According to r²SCAN, Mn2CoPt9 [P-3m1] (remark: not the ground state) has a formation energy of -0.38 eV per atom. At the optB88-vdW level, NbRuRhPt [Pmmm] shows a formation energy of -0.50 eV per atom. According to PBEsol, CsNaS<sub>2</sub> [Imm2] has a formation energy of -0.82 eV per atom. According to r2SCAN+D3(BJ), CdIn<sub>2</sub>Se<sub>4</sub> [I422] has a formation energy of -0.49 eV per atom. According to LDA, CuAgHgSiSeTe3 [P1] (remark: doubtful: it includes the strain energy of another functional's geometry) has a formation energy of -0.10 eV per atom. At the r²SCAN level, RbKPdC<sub>2</sub> [P3m1] shows a formation energy of -0.09 eV per atom. At the MACE-MPA-0 (machine-learned potential) level, La<sub>2</sub>GeSi [Pmc2<sub>1</sub>] shows a formation energy of -0.80 eV per atom. According to RPA@r2SCAN, Ti2VRh [P4/mmm] has a formation energy of -0.44 eV per atom.